r²SCAN run on Pd₆PtSc₂ [Fmmm, No. 69] finished: Vzz(Sc) = 0.72 ×10²¹ V/m², ηQ(Sc) = 0.95, magnitude of the Sc quadrupole coupling constant = 3.83 MHz, highest pure quadrupole resonance frequency of scandium = 0.740 MHz
r²SCAN run on Sc4C2S [Cmcm] finished: ωp = 1.87 eV, √⟨v_F²⟩ = 2.43 ×10⁵ m/s, ρλ = 36.1 ×10⁻¹⁶ Ω m², lowest plasma frequency ωp = 1.35 eV, maximum plasma frequency = 2.52 eV, resistivity × MFP along the best axis = 20.8 ×10⁻¹⁶ Ω m²